PBEsol run on LuGdO4 (space group Cm, No. 8) finished: ⟨d⟩ from the Gd site to its 7 NNs = 2.336 Å